Computed values

| Compound | Symmetry | System | Method | Remark | Energy of substitution [eV] |
|---|---|---|---|---|---|
| LiTaCoGa | F-43m | Hf substituting for Ta, 1 in 8 | LDA | doubtful: it includes the strain energy of another functional's geometry | -0.17 |
| Zn2HgSSe2 | #156 | point defect Ga_Hg, sublattice concentration 1/4 | MACE-MPA-0 (machine-learned potential) | - | -0.92 |
| HfS3 | #11 | point defect Rh_Hf, sublattice concentration 1/8 | rVV10 | - | 5.13 |
| ZnAu3Ba4 | #25 | point defect In_Zn, sublattice concentration 1/4 | r2SCAN+SOC | - | -0.53 |
| VNb2Hf2C5 | #160 | point defect Mo_V, sublattice concentration 1/4 | PET-OMat-S (machine-learned potential) | - | 0.60 |
| In2ScN3 | #164 | point defect Hf_Sc, sublattice concentration 1/4 | HSE06 | doubtful: it includes the strain energy of another functional's geometry | 1.49 |
| Co7Hf4Ge6 | #229 | point defect W_Hf, sublattice concentration 1/8 | PET-OMat-S (machine-learned potential) | - | 2.78 |
| delafossite CoPtO2 | - | point defect Sn_Co, sublattice concentration 1/7 | r²SCAN | - | 1.28 |